Computed values

When the (0001) surface of Sc2O3 (space group R-3c) (9.4 Å film) is calculated with DFT (PBE), the E_vac − E_VBM is 8.01 eV.

When a (11-20)-oriented surface of rhombohedral GaAlSb2 (space group R3m) (slab thickness = 6.6 Å) is calculated with DFT-LDA, the E_vac − E_VBM is 4.98 eV.

We ran HSE06@PBE on the (001) surface of GaAlS3 (space group C2/m) (20.3 Å film) and found that its E_vac − E_VBM is 7.23 eV.

We ran DFT-LDA on a (100)-oriented surface of orthorhombic silver copper sulfide (space group Cmcm) (slab thickness = 7.8 Å) and found that its E_vac − E_VBM is 5.79 eV.

When an atomically thin sheet of orthorhombic silver nitrite (space group Imm2) (layer count 3) is calculated with DFT-LDA, the E_vac − E_VBM is 6.53 eV.

We ran DFT (PBE) on a (110)-oriented surface of cubic gallium antimonide (slab thickness = 11.0 Å) and found that its E_vac − E_VBM is 4.50 eV. When it is measured, the ionisation energy is 4.76 eV (single crystal, (110) face, photoelectric threshold).

We ran r2SCAN meta-GGA on a (010)-oriented surface of monoclinic Zn2SSe (space group Cm) (slab thickness = 9.7 Å) and found that its E_vac − E_VBM is 6.10 eV.

When a (11-20)-oriented surface of trigonal GaAlB2N4 (space group P3m1) (slab thickness = 7.2 Å) is calculated with RPBE, the E_vac − E_VBM is 4.92 eV.

We ran HSE06@PBE on a (010)-oriented surface of sinoite (disilicon dinitride oxide) (slab thickness = 11.0 Å) and found that its E_vac − E_VBM is 7.54 eV.

When a W dopant on a Mo site (next to 2 S, 1 Se and 3 Te) in a sheet of Mo4SeS3Te4 (sublattice concentration 1/16) is calculated with HSE06@PBE (remark: doubtful), the E_vac − E_VBM is 5.97 eV.

When a sheet of W2S3Se (space group Pm) (2 layers) is calculated with vdW-DF-C09 (remark: doubtful), the E_vac − E_VBM is 5.05 eV.

We ran vdW-DF-C09 on a (100) slab of magnesium metasilicate (around 12 Å in thickness, indices relative to the ordered structure's axes) and found that its E_vac − E_VBM is 7.82 eV.